DFT results

(001)-oriented IrSbP surface (P2₁/c), slab thickness = 5.8 Å / WC (remark: doubtful: it includes the strain energy of another functional's geometry) / surface energy per unit area: 1.45 J/m^2
MgAl2O4 (Cmcm), Co substituting for Mg, 1 in 6 / PBE0 / theoretical widest gap in the density of states around EF: 5.872 eV / theoretical E_LUMO − E_HOMO: 5.872 eV / total magnetization of the cell: 3 μB / largest local magnetic moment (spin contribution): 2.685 μB
(110)-oriented MnCo₄Al₅ surface (P4/mmm), slab thickness = 4.0 Å / HISS (remark: doubtful: it includes the strain energy of another functional's geometry) / surface energy per unit area: 1.40 J/m^2
InCoTiSe₃ (P2₁/m), neutral point defect Coᵢ, 36-atom supercell, referenced to the pure elements / PET-OMat-S (machine-learned potential) / formation enthalpy: 0.59 eV